Benchmark for Sr(BrO3)2·H2O (C2/c)

Density. Calculations give 3.91 g/cm³ with r2SCAN+rVV10 and 3.8 g/cm³ with r²SCAN. Experiment gives 3.77 g/cm³ (monoclinic, single crystal) and 3.773 g/cm³.

Formation energy. Calculations give -0.81 eV/atom with r²SCAN and -0.862 eV/atom with r2SCAN+rVV10. In the lab it is -1014 kJ/mol for Sr(BrO3)2(H2O), or -0.8758 eV/atom (formation enthalpy, monoclinic).